formula & symmetry & case & method & remark & result & experiment \\
\hline
BaTa$_{2}$O$_{6}$ & C2/m & - & r2SCAN+D3(BJ) & - & one-third of the trace of the high-frequency dielectric tensor 3.668; polarization-averaged long-wavelength refractive index 1.915 & - \\
Cs4Sn4BrCl11 & Pm & - & PBEsol & - & one-third of the trace of the high-frequency dielectric tensor 3.840; polarization-averaged long-wavelength refractive index 1.960 & - \\
Sr$_{3}$Ti$_{2}$ZrO$_{9}$ & P$\bar{3}$m1 & biaxial ε$_{∥}$ = -1.2%, (0001) plane & r2SCAN+D3(BJ)-ATM & - & one-third of the trace of the high-frequency dielectric tensor 5.046; polarization-averaged long-wavelength refractive index 2.246; signed birefringence (n$_{ε}$ − n$_{ω}$) 0.014 & - \\
ordered SrSiAs$_{1.5}$P$_{0.5}$ & C2 & - & r2SCAN & - & one-third of the trace of the high-frequency dielectric tensor 9.153; polarization-averaged long-wavelength refractive index 3.025 & - \\
TiSi$_{2}$C$_{3}$ & P3m1 & - & PBEsol & doubtful & one-third of the trace of the high-frequency dielectric tensor 12.01; direction-averaged lattice contribution to the thermal conductivity at 300 K 71.94 W/m-K; 300 K lattice thermal conductivity (LTC) transverse to the c axis 100.2 W/m-K; lattice thermal conductivity parallel to c (300 K) 15.33 W/m-K; average κ$_{L}$ at 300 K (isotopically pure) 79.49 W/m-K; polarization-averaged long-wavelength refractive index 3.466 & - \\
BaSrCa2P2O & I4mm & - & PBEsol & doubtful & one-third of the trace of the high-frequency dielectric tensor 8.177; polarization-averaged long-wavelength refractive index 2.860 & - \\
CdZn$_{2}$SSe$_{2}$ & Cm & uniaxial strain ∥ [100]: +1% & r2SCAN+D3(BJ)-ATM & - & one-third of the trace of the high-frequency dielectric tensor 6.168; polarization-averaged long-wavelength refractive index 2.484 & - \\
Cs$_{2}$PbSeSO$_{8}$ & R3m & - & r2SCAN & - & one-third of the trace of the high-frequency dielectric tensor 3.008; polarization-averaged long-wavelength refractive index 1.734; signed birefringence (n$_{ε}$ − n$_{ω}$) -0.071 & - \\
ordered CsNa$_{0.5}$Li$_{0.5}$Te$_{0.5}$Se$_{0.5}$ & I2$_{1}$2$_{1}$2$_{1}$ & - & r2SCAN & - & one-third of the trace of the high-frequency dielectric tensor 3.966; polarization-averaged long-wavelength refractive index 1.992 & - \\
ordered AlP$_{0.4}$As$_{0.6}$ & I$\bar{4}$m2 & biaxial ε$_{∥}$ = -2%, (110) plane & PBEsol & doubtful & one-third of the trace of the high-frequency dielectric tensor 8.976; polarization-averaged long-wavelength refractive index 2.996 & - \\
ordered Cs$_{0.5}$Rb$_{2.5}$CO$_{3}$F & Pm & - & r2SCAN+D3(BJ)-ATM & - & one-third of the trace of the high-frequency dielectric tensor 2.347; polarization-averaged long-wavelength refractive index 1.532 & - \\
Si3GeN4 & Pm & - & r2SCAN & - & one-third of the trace of the high-frequency dielectric tensor 5.048; polarization-averaged long-wavelength refractive index 2.247 & - \\
HgGa$_{2}$SeTe$_{3}$ & P1 & - & PBEsol & doubtful & one-third of the trace of the high-frequency dielectric tensor 11.54; polarization-averaged long-wavelength refractive index 3.397 & - \\
cubic BaZrO$_{3}$ & Pm$\bar{3}$m & - & LDA & - & one-third of the trace of the high-frequency dielectric tensor 4.922; polarization-averaged long-wavelength refractive index 2.219; signed birefringence (n$_{ε}$ − n$_{ω}$) 0.000 & electronic permittivity 4 \\
Sr$_{2}$Au$_{2}$AsPO$_{8}$ & Amm2 & - & r2SCAN & - & one-third of the trace of the high-frequency dielectric tensor 3.679; polarization-averaged long-wavelength refractive index 1.918 & - \\
NaYIn$_{2}$Cl$_{6}$ & R3 & - & EV93 & - & one-third of the trace of the high-frequency dielectric tensor 3.232; polarization-averaged long-wavelength refractive index 1.798; signed birefringence (n$_{ε}$ − n$_{ω}$) -0.012 & - \\